Simulation summary

When the etch step *Zn + *OH + HCl(g) → *Zn-Cl + H2O(g) (HCl turning OH into H2O, with its Cl going to Zn) on amorphous InGaZnO4 with an OH coverage of 6.9 nm⁻² (1.16 nm² cell) is calculated with r2SCAN+rVV10 (remark: not checked against measurements; one patch of a glass that a learned potential made; the surface is metastable, as it has a lower form), the overall reaction energy at the most favorable site found, separated reactants to separated products is -0.83 eV.

We ran a mean-field microkinetic model on rev-vdW-DF2 (worse than guessing on published processes) on the thermal ALD process for Mo3Si with MoI4 as the first precursor and SiH3CH3 as the second reactant on Si-terminated Mo3Si(110) (doses: 10 Pa for 2 s then 100 Pa for 10 s, with 5 s purges) (remark: this model missed its lab check; growth from the precursor alone may be false; saturation is unsure, as dense layers rebuild the surface; no growth of Mo3Si, with solid C favoured; that may be false, as this functional puts deposition too far uphill; not yet steady) and found that its net areal density of Mo atoms added per cycle at 100 °C is 0.0073 atoms/nm², its net areal density of Si atoms added per cycle at 100 °C is 0.011 atoms/nm², its net areal density of Mo atoms added per cycle at 200 °C is 0.00 atoms/nm² and its net areal density of Si atoms added per cycle at 200 °C is 0.041 atoms/nm².

When an O atom (bonded to 2 In and 1 Zn at 1.93 to 2.03 Å) in a-InZnO (In:Zn = 5:1) (defect-free, quenched sample 1) is calculated with LAK on r2SCAN geometries (remark: such values missed their lab check; a learned potential made the glass), the ¹⁷O quadrupolar coupling constant C_Q is 4.79 MHz.

When NH2 elimination from gaseous IrCl3(NH2)⁺ yielding IrCl3⁺ is calculated with ωB97M-V//ωB97X-D3(BJ) (remark: not checked against measurements; a ground state's spin is unsure), the dissociation energy (T = 0 K) is 3.06 eV.

When the gas-phase dissociation InCl(OtBu) → In(OtBu) + Cl is calculated with B2GP-PLYP-D3(BJ)//ωB97X-D3(BJ) (remark: not checked against measurements), the D_0 is 1.96 eV.

We ran transition-state theory on ωB97M-V//r2SCAN+rVV10 on the reaction OH* + SiMe3(NHSiMe3) → hmds* + H2O (SiMe3(NHSiMe3) = hexamethyldisilazane) on amorphous HfO2 with 6.7 OH/nm² (1.19 nm² cell, gas at 10 Pa) (remark: r2SCAN+rVV10 missed its lab check on sticking probabilities; one patch of a glass that a learned potential made; with estimated vibrations) and found that its log10[k(250 °C)/s⁻¹] for the adsorbed precursor state reacting is 1.3.

When CH3C(O)2CHC(CH3)O* + O* -> CH3C(O)2CHC(CH2)O* + OH* on Ru (10-15) is calculated with harmonic transition-state theory on RPBE//rev-vdW-DF2, the base-10 logarithm of the per-site forward rate constant in s⁻¹ at 200 °C and unit coverages is 0.2, the base-10 logarithm of the per-site forward rate constant in s⁻¹ at 300 °C and unit coverages is 2.3, the base-10 logarithm of the per-site forward rate constant in s⁻¹ at 400 °C and unit coverages is 3.8 and the log10 of the reverse rate constant in s⁻¹ at 300 °C, per site at unit coverages is 1.0.

When the ligand transfer F* + Al(CH3)3 → CH3* + AlF(CH3)2, which hands CH3 to a top Hf atom (originally bonded to 6 F) on HfF4(100) (1.52 nm² cell) is calculated with ωB97M-V//r2SCAN+rVV10 (remark: not checked against measurements), the reactant adsorption energy before reaction (negative means binding) is -1.46 eV, the ΔE (separated reactants → separated products) is 0.14 eV, the energy of reaction from the isolated reactants to the adsorbed products, without desorption is -1.78 eV and the desorption energy of the product molecule is 1.92 eV.

When the elementary reaction Al(N(CH3)2)3(ad) → Al(N(CH3)2)2(ad) + N(CH3)2(ad) on Al3Sc(111) (Al/Sc-terminated) is calculated with RPBE//rev-vdW-DF2 (remark: this method puts whole depositions too far uphill), the ΔE of reaction with adsorbates at infinite separation is -0.18 eV.

We ran r2SCAN+rVV10 on the reaction SiHCl3(g) → SiHCl2* + Cl* (dissociative adsorption; the two halves go to the two atoms of one dimer) at whichever two nearby dimer atoms give the lowest path (bare Si and bare Si) on clean Si(001)-2×1 treated in a periodic cell of four dimers (1.18 nm² cell) (remark: this method missed its lab check on barriers) and found that its energy barrier measured from the adsorbed state is 0.14 eV, its energy of the transition state above the separated reactants is -0.26 eV, its backward reaction barrier is 2.19 eV and its max(E_j − E_i) over all states i and later states j of the reaction path is 0.14 eV.

We ran PBEsol ΔSCF on r2SCAN+rVV10 geometries on a Cl atom (in Cl4W; bonded to W, and to 3 Mo of the surface) of the adsorbed product of the step WCl5 → WCl4* + Cl* on bare Mo(110) (coverage 0.89 per nm²) (remark: its lab check passed, but had no case like this; the product may have lower forms) and found that its Cl 2p3/2 core-electron binding energy (CEBE) from E_F on a scale anchored to one measured line is 199.57 eV.

When the etch step ClF3(g) → Cl (on 3 W) + F (on 1 W) + 2 F (each on 2 W) (ClF3 breaking its Cl-F bond) on uncovered W(110) surface (1.13 nm² cell) is calculated with r2SCAN+rVV10, the zero-point energy correction to the reaction energy, from separated reactants to product is 0.00 eV.

We ran LAK on r2SCAN geometries on an O atom (bonded to 4 In; 3.70 Å from the defect) at an O vacancy (charge +2; the missing O was bonded to 3 In and 1 Ga; nearest metals In at 2.0 Å, In at 2.4 Å, In at 2.7 Å, Ga at 2.9 Å and In at 3.2 Å) in amorphous In-Ga-Zn oxide (In:Ga:Zn = 4:2:3) (remark: such values missed their lab check; a learned potential made the glass) and found that its ¹⁷O quadrupolar coupling constant C_Q is -2.00 MHz.

When few-layer WSe2 (N = 5, stacking order AbA BcB AbA BcB AbA) (sites lettered from the bottom, anions in capitals) is calculated with optB86b-vdW (remark: not checked against measurements), the atom-averaged electrostatic potential of layer 2 minus that of layer 1 (counting from the bottom) is -39.3 mV, the atom-averaged electrostatic potential of layer 3 minus that of layer 2 (counting from the bottom) is 47.7 mV, the atom-averaged electrostatic potential of layer 4 minus that of layer 3 (counting from the bottom) is -47.7 mV and the atom-averaged electrostatic potential of layer 5 minus that of layer 4 (counting from the bottom) is 39.3 mV.

When HfCl4 adsorbed on α-cristobalite SiO2(101) with 4.9 single silanols per nm² (1.63 nm² cell) is calculated with rev-vdW-DF2//r2SCAN+rVV10 (remark: not checked against measurements), the molecular ΔE_ads (negative for binding) is -0.92 eV.

We ran LDA on Ruddlesden-Popper Ba4Sn3O10 (stress-free, space group I4/mmm, the ideal Ruddlesden-Popper cell's axes a ≤ b) (remark: the same calculation in r2SCAN+rVV10 missed its lab check) and found that its soft-mode wavenumber along a is 127 cm-1, its frequency of the soft mode polarized along b is 127 cm-1, its soft TO mode frequency for E ∥ c is 142 cm-1, its relative contribution of the soft mode to the lattice dielectric constant along a is 0.19, its relative weight of the soft mode in the phonon part of the permittivity (E ∥ b) is 0.19 and its proportion of the ionic dielectric response along c arising from the soft phonon is 0.42.

When La,Ta-codoped polar orthorhombic ZrO2 (Pca2₁) with 3.12% La and 3.12% Ta on the cation sites (stress-free, one quasi-random Zr30LaTaO64 cell) is calculated with r2SCAN (remark: not checked against measurements), the ε_∞ (mean) is 5.04.

We ran PBE0-D3(BJ)//ωB97X-D3(BJ) on gas-phase ligand exchange between WOCl4 and Si2H6 to form WH(O)Cl3 and SiH3SiH2Cl (remark: not checked against measurements) and found that its 298 K reaction enthalpy is -7.3 kJ mol⁻¹.

We ran scalar-relativistic LDA on a neutral K atom interacting with a neutral Kr atom in vacuum (lowest electronic state found, head-on collision, by centre-of-mass energy) (remark: not checked against measurements) and found that its turning-point distance for a collision energy of 1000 eV is 0.541 Å and its turning-point distance for a collision energy of 3000 eV is 0.3687 Å.

When SiBr2CH3_ads → SiBrCH3_ads + Br_ads on silicon-terminated tetragonal MoSi2(112) is calculated with harmonic transition-state theory on optB88-vdW//rev-vdW-DF2 (remark: the same calculation in rev-vdW-DF2 missed its lab check on barriers), the base-10 logarithm of the forward reaction rate constant in s⁻¹ at 200 °C is 6.9, the base-10 logarithm of the forward reaction rate constant in s⁻¹ at 300 °C is 7.9, the base-10 logarithm of the forward reaction rate constant in s⁻¹ at 400 °C is 8.5 and the log10 of the reverse rate constant in s⁻¹ at 300 °C, per site at unit coverages is 5.3.

When the H-transfer step from adsorbed CH3CH(CH3)OH to the Rh(111) surface, CH3CH(CH3)OH* → CH3CH(CH3)O* + H* is calculated with RPBE//rev-vdW-DF2 (remark: not checked against measurements), the ΔE of reaction with adsorbates at infinite separation is 0.01 eV.

We ran r2SCAN-D4/SMD//B3LYP-D4 with no outer waters and a literature proton hydration energy on the aqueous equilibrium [Sb(OH)4]⁻ + Cl⁻ + H⁺ ⇌ [SbCl(OH)3]⁻ + H2O (remark: not checked against measurements, and ωB97M-V/SMD's mean absolute error on binding constants is 8.1 log units) and found that its logarithm of the equilibrium constant (log_10 K) at 25 °C is 18.5.

We ran r2SCAN + harmonic transition-state theory on an O vacancy near the amorphous Al2O3/β-Ga2O3(-201) interface (5.0 Å into the amorphous Al2O3 from interface 1, total charge +1, reaction: H in the O vacancy → the vacancy + H on a nearby anion) (remark: one path at one site in one model; only H's modes are counted; no tunnelling; not checked against measurements) and found that its ratio of reverse rate constants for H and D, k_r(H)/k_r(D), at 125 °C is 3.9 and its ratio of reverse rate constants for H and D, k_r(H)/k_r(D), at 400 °C is 2.4.

When the MoF2(NH2)⁻ + F dissociation channel of electron attachment to an isolated MoF3(NH2) molecule is calculated with B2GP-PLYP-D3(BJ)//ωB97X-D3(BJ) (remark: not checked against measurements; a ground state's spin is unsure; spin-contaminated), the thermodynamic threshold energy at 0 K is 3.83 eV.

We ran PBE0-D3(BJ)//ωB97X-D3(BJ) on the gas-phase dissociative ionization e⁻ + WF2Cl → WF2 + Cl⁺ + 2 e⁻ (remark: not checked against measurements; a ground state's spin is unsure) and found that its thermodynamic threshold energy at 0 K is 17.19 eV.

When SiH2Br2 adsorbed on the hydroxylated α-Al2O3 (0001) surface (15.3 bridging OH nm⁻²) (coverage 0.73 per nm², intact) is calculated with RPBE-D3//r2SCAN+rVV10 (remark: not checked against measurements), the E_ad (negative values indicate attraction to the surface) is -0.65 eV.

We ran ωB97M-V//ωB97X-D3(BJ) on gaseous Mo(NCMe)2⁺ (cation of: bis(acetonitrile)molybdenum) and found that its ground-state multiplicity is 6.

When the O atom (of those within 4 Å) whose 1s level changes most at an O vacancy holding one H (charge -1; with two electrons trapped on metals) in a-InGaO (In:Ga = 1:1) is calculated with LAK ΔSCF on r2SCAN geometries (remark: not checked against measurements; a learned potential made the glass; without the cell's charged background, about 0.2 eV higher per unit of positive charge; some sites may ionize in a larger cell; most sites are probably less stable than at charge +1), the mean O 1s core-level binding-energy shift over 10 sites (relative to the O mean in the defect-free film) is -0.52 eV, the O 1s core-level shift (CLS) from the mean O 1s BE of the defect-free film, minimum across 10 sites is -0.97 eV and the highest O 1s core-level shift among 10 sites, relative to the mean O 1s binding energy of the defect-free film is 0.01 eV.

We ran CCSD(T)//ωB97X-D3(BJ) on the fragmentation of gaseous Cu(CO) into Cu⁻ and CO upon electron attachment (remark: not checked against measurements) and found that its thermodynamic threshold energy at 0 K is -0.81 eV.

We ran B2GP-PLYP-D3(BJ)//ωB97X-D3(BJ) on dissociative ionization of gaseous Ni(CO)3(PH3) to Ni(CO)2(PH3)⁺ + CO + 2e⁻ by electron impact (remark: not checked against measurements; the double hybrid and the other functionals disagree) and found that its thermodynamic threshold energy at 0 K is 10.51 eV.

When cubic rocksalt (B1) AlN doped with germanium on 12.5% of the cation sites, charge-balanced by vacancies on 4.17% of the cation sites (stress-free, one quasi-random Al40Ge6N48 cell) is calculated with PBEsol (remark: the same calculation in r2SCAN+rVV10 missed its lab check), the energy relative to the wurtzite-type (B4) structure is 246.5 meV per formula unit.

When substitutional Ti on the Al site at the Σ3 (112)[1-10] symmetric tilt grain boundary of CsCl-type NiAl (one solute atom per 0.80 nm²) is calculated with PBEsol (remark: not checked against measurements), the lowest segregation energy, referenced to a substitutional site in bulk NiAl (negative values favour segregation) is -0.05 eV.